First-principles data

DD-RSH-CAM run on monoclinic Zr2Er2O7 in C2/m, monoclinic finished: magnetic moment = 0.55 μB/atom
optPBE-vdW run on Hf3TiS2Se6 in C2/m (remark: doubtful: it includes the strain energy of another functional's geometry) finished: formation energy = -1.39 eV/atom
r²SCAN+rVV10 run on trigonal Se, Cu on a lattice site, 5.56% Cu-doped finished: lattice constant c = 4.979 Å, mean distance from the doped site to its 2 nearest neighbours = 2.420 Å, change in volume per atom = -5.247 %
HSE run on CuH3NCl in I213, neutral N-on-Cl antisite, 48-atom cell (remark: doubtful) finished: calculated widest gap near the Fermi level = 2.271 eV
LDA run on ZrIr2Zn in Fm-3m, Au substituting for Ir, 1 in 16 finished: density of states within about 0.4 eV of the Fermi level = 0.372 states/eV per atom
GGA-PBEsol run on monoclinic Pd5Te in C2/m, monoclinic finished: shear modulus (Hill average) = 33.37 GPa, Young's modulus (Hill average) = 94.22 GPa, Poisson's ratio (Hill average) = 0.412, longitudinal speed of sound in a polycrystal = 4.350 km/s, transverse speed of sound in a polycrystal = 1.686 km/s, elastic Debye temperature = 228.0 K
HSE run on A15 PtV3 (remark: doubtful: it includes the strain energy of another functional's geometry) finished: formation energy = -0.54 eV/atom
GGA-PBEsol run on monoclinic AlCuSSe in Cc, monoclinic, (010) slab, 15.3 Å thick film finished: electron affinity = 3.99 eV